Calculated properties

In experiments on Ag2ZnGeS4 (tetragonal, I-42m), the band gap is 2.5 eV. Calculations on kesterite Ag2ZnGeS4 (space group I-4) with r2SCAN+rVV10 yield a calculated band gap of 1.41 eV.
Calculations on In1 Na3 O8 P2 (space group C2/m, monoclinic) with r2SCAN+D3(BJ)-ATM yield a mean electronic relative permittivity of 2.640 and a long-wavelength refractive index (mean over directions) of 1.625.
With DFT-PBEsol, we obtain for In1 Na1 Te2 (space group R-3m, rhombohedral) a density of 5.500 g/cm³, a mean distance to the nearest neighbour of 3.040 Å, a lattice constant a of 4.256 Å, a lattice constant c of 22.69 Å and a mean distance from the Te site to its 6 nearest neighbours of 3.105 Å.
With DFT-PBEsol, we obtain for Nb2 Ni1 Ru1 Sn2 (space group I-42d, tetragonal) a volume of 18.4 Å³ per atom.
Calculations on Ag2 Au1 Cs4 Cu1 Te4 (space group Imm2, orthorhombic) with DFT-PBEsol yield a formation energy of -0.61 eV per atom.
Calculations on hcp titanium with SCAN+rVV10 yield a density of states within about 0.4 eV of the Fermi level of 1.145 states/eV per atom.
Calculations on P1 S3 Tl3 (space group R3m, rhombohedral) with DFT-PBEsol (remark: doubtful: two programs disagree under PBEsol) yield a transverse speed of sound in a polycrystal of 0.655 km/s and an elastic Debye temperature of 76.02 K.
Calculations on In1 Ti5 (space group P-62m, hexagonal) (+1% biaxial strain in the (0001) plane) with DFT (LDA) yield a density of states within about 0.2 eV of the Fermi level of 1.003 states/eV per atom.
With optB88-vdW, we obtain for Cu2 Ta1 (space group I4/mmm, tetragonal) (remark: without LO-TO splitting) a highest zone-center phonon of 215 cm⁻¹.
With DFT-r2SCAN, we obtain for SrPdSb (space group P-6m2) a volume of 27.1 Å³ per atom.
With DFT (LDA), we obtain for Ni4 Sn1 Y1 (space group Cmmm, orthorhombic) a density of states within about 0.2 eV of the Fermi level of 0.740 states/eV per atom.
With DFT-r2SCAN, we obtain for Ag1 As1 Ca1 O4 (space group Cmcm, orthorhombic) a formation energy of -1.84 eV per atom.